Simulation summary

Task: estimate the SevenNet-l3i5+D3(BJ) (machine-learned potential) result for a neutral V_Se center (site 3 of 3) in nevskite (BiSe) (supercell size: 36 atoms, chemical potential limit: Bi-rich).
Answer: defect formation energy 1.1 eV

Task: estimate the MACE-MPA-0 (machine-learned potential) result for a neutral Cu_Ca center in infinite-layer CaCuO₂ (32-atom cell, μ_i = μ_i(pure element)).
Answer: defect formation energy 6.1 eV

Q: What does PET-OMat-S (machine-learned potential) give for a neutral V_Sn center (site 2 of 2) in AgCu₅Sn₂ (Pmm2) (32-atom cell, μ_i = μ_i(pure element))?
A: The defect formation energy is 1.5 eV.

Q: What does DFT (PBEsol) give for a neutral V_Sn center (site 1 of 2) in SnGe₂ (P3m1) (supercell size: 24 atoms, chemical potential limit: Sn-rich)?
A: The defect formation energy is 2.4 eV.

Task: estimate the DFT (LDA) result for a neutral B_Al center in AlBNP (P-6m2) (48-atom cell, μ_i = μ_i(pure element)) (remark: doubtful: it includes the strain energy of another functional's geometry).
Answer: defect formation energy 1.4 eV

Q: What does PET-OMat-S+D3(BJ) (machine-learned potential) give for a neutral Te_Bi center in a sheet of BiSbTe₃ (35-atom cell, μ_i = μ_i(pure element))?
A: The defect formation energy is 1.0 eV.

Q: What does DFT (PBEsol) give for a neutral Zn-on-Zr antisite in C15 ZrZn2 (Fd-3m) (24-atom cell, Zn-rich)?
A: The defect formation energy is -0.3 eV.

Task: estimate the DFT (r2SCAN) result for a neutral V_Nb center in ordered Ta₀.₅Nb₀.₅P (Imm2) (32-atom cell, μ_i = μ_i(pure element)).
Answer: defect formation energy 4.9 eV